First-principles data

crystal	space group	method	result
SrCoSi	P4/nmm	r2SCAN+rVV10	V_zz(Sr) -4.12 ×10²¹ V/m²; asymmetry parameter of the electric field gradient at Sr 0.00; magnitude of e²qQ/h at the Sr site 30.4 MHz; maximum strontium nuclear quadrupole resonance (NQR) frequency 5.07 MHz; V_zz(Co) -2.84 ×10²¹ V/m²; asymmetry parameter of the electric field gradient at Co 0.00
CuAsO2	No. 2	r2SCAN+rVV10	V_zz(Cu) -8.39 ×10²¹ V/m²; asymmetry parameter of the electric field gradient at Cu 0.17; magnitude of e²qQ/h at the Cu site 44.6 MHz; maximum copper nuclear quadrupole resonance (NQR) frequency 22.4 MHz; V_zz(As) -26.0 ×10²¹ V/m²; asymmetry parameter of the electric field gradient at As 0.61